First-principles data

## Mg2V3S5 (P-3m1)
r2SCAN meta-GGA results
maximum magnetic moment on an individual atom: 2.31 Bohr magnetons
saturation magnetic polarisation J_s: 0.00 T
energetic preference for ferromagnetism over the lowest-lying alternative ordering: -261 meV per magnetic atom

## tetragonal YCo2 (No. 141)
r2SCAN meta-GGA results
maximum magnetic moment on an individual atom: 1.50 Bohr magnetons
saturation magnetic polarisation J_s: 0.50 T
absolute DOS spin polarization at E_F: 38 %
energetic preference for ferromagnetism over the lowest-lying alternative ordering: 25.9 meV per magnetic atom
expt.: YCo2 (amorphous): saturation moment per atom = 1.07 μB (per Co atom, extrapolated to 0 K)